Computed values

MgIr₂Be₂ in P4/mbm, neutral Mg vacancy (V_{Mg}) by r²SCAN -> change in net magnetic moment per vacancy 0.00 μ_B